DFT results

We ran DFT (PBEsol) on PtNiGe2 (space group P21/m) (-0.75% biaxial strain in the (001) plane) and found that its density of states within about 0.2 eV of the Fermi energy is 0.361 states/eV per atom, its strain energy per atom is 1.327 meV atom⁻¹ and its ⟨σ∥⟩ (tension positive) is -1.767 GPa.

We ran DFT (PBEsol) on tetragonal rutile vanadium(IV) oxide and found that its density of states within about 0.2 eV of the Fermi energy is 0.504 states/eV per atom, its near-EF spin polarization is 82.56 %, its Hill shear modulus is 119.1 GPa, its Young's modulus (Voigt–Reuss–Hill average) is 308.1 GPa, its elastic constant C11 is 328.6 GPa and its elastic constant C12 is 243.6 GPa.

We ran DFT (PBEsol) on FeRhPtAl (space group Pmmm) (+3% uniaxial strain along [010], other dimensions held) and found that its density of states within about 0.2 eV of the Fermi energy is 0.823 states/eV per atom, its ⟨vF⟩ is 2.765 10⁵ m/s, its near-EF spin polarization is -75.21 %, its largest local spin magnetic moment μ_spin is 3.030 Bohr magnetons and its σ (uniaxial, tension positive) is 8.444 GPa.

When TiReS₂Se₂ (space group P3m1) (on the lattice of SnReS2Se2) is calculated with DFT (LDA), the density of states within about 0.2 eV of the Fermi energy is 0.742 states/eV per atom and the largest local spin magnetic moment μ_spin is 0.000 Bohr magnetons.

When a sheet of Hg3Ga3Se2STe3 (on the lattice of In3Ga3Se2STe3) is calculated with DFT (PBEsol), the density of states within about 0.2 eV of the Fermi energy is 0.771 states/eV per atom.

We ran DFT (PBEsol) on Ru₅Pt₃ (space group P6̄m2) (+2% biaxial strain in the (0001) plane) and found that its density of states within about 0.2 eV of the Fermi energy is 1.152 states/eV per atom, its strain energy per atom is 19.02 meV atom⁻¹ and its ⟨σ∥⟩ (tension positive) is 10.33 GPa.

When YFeCu (space group Imma) (+2% biaxial strain in the (001) plane) is calculated with DFT (PBEsol), the density of states within about 0.2 eV of the Fermi energy is 1.295 states/eV per atom, the near-EF spin polarization is -53.01 % and the largest local spin magnetic moment μ_spin is 1.865 Bohr magnetons.

When TiReTe₄ (space group P6̄m2) (at 4 GPa) is calculated with DFT (LDA), the density of states within about 0.2 eV of the Fermi energy is 0.805 states/eV per atom.

We ran DFT (r2SCAN) on LaRhSi3 (space group I4mm) (+3.6% shear strain between [100] and [001]) and found that its density of states within about 0.2 eV of the Fermi energy is 0.334 states/eV per atom, its strain energy per atom is 5.128 meV atom⁻¹ and its shearing stress (τ) is 2.555 GPa.

We ran PBE+D3(BJ) on CuInO2 (space group P4mm) (at 4 GPa) (remark: doubtful) and found that its density of states within about 0.2 eV of the Fermi energy is 0.278 states/eV per atom and its ⟨vF⟩ is 6.002 10⁵ m/s.

We ran DFT (LDA) on AuAg2In2 (space group Aea2) (at 8 GPa) (remark: doubtful) and found that its density of states within about 0.2 eV of the Fermi energy is 0.368 states/eV per atom.

When AuSn₈Sb (space group C222) (+1.5% biaxial strain in the (001) plane, other dimensions held) is calculated with DFT (PBEsol), the density of states within about 0.2 eV of the Fermi energy is 0.475 states/eV per atom, the strain energy per atom is 4.769 meV atom⁻¹ and the ⟨σ∥⟩ (tension positive) is 1.681 GPa.